First-principles data

CuFe3Ti4 (Im-3m)
functional: r2SCAN meta-GGA
atomic volume: 13.7 Å³ per atom

CuPtTa(013) surface (Pnma)
functional: r2SCAN meta-GGA
E_vac − E_F: 4.83 eV

PtMnNiO5 (P-1)
functional: r2SCAN+U
atomic volume: 10.2 Å³ per atom

Ga2CuMn3 (P-3m1)
functional: r2SCAN meta-GGA
remark: the magnetic order is undecided
magnetization M: 0.58 Bohr magnetons per atom

ordered TiTa0.5Nb3.5Te8 (P-6m2)
functional: r2SCAN+rVV10
computed E_g: 0.00 eV

WSc3N5 (R-3m)
functional: r2SCAN meta-GGA
atomic volume: 12.0 Å³ per atom

TcGaLaO5(101) surface (Pbam)
functional: r2SCAN meta-GGA
surface energy: 1.50 J m⁻²

RhY2Sb (Pnma)
functional: r2SCAN meta-GGA
calculated density: 6.54 g cm⁻³
energy relative to the most stable decomposition products: 120 meV per atom
cohesion energy: 5.07 eV/atom
density of states at the Fermi level: 0.46 per eV per atom